Computed values

compound; system; functional; remark; defect segregation energy with respect to bulk WSi2 (negative = bound) [eV]
diffusion of the pair of substitutional Sb and a vacancy on Si sites along the coincidence interface of tetragonal WSi2(110) with Ti-terminated TiN(111); domain-matched at 4:9 surface unit cells, 0.2° twist, TiN carrying strains of 1.2% and 0.4%; RPBE; "the same calculation in r2SCAN missed its lab check; an idealized interface"; -1.00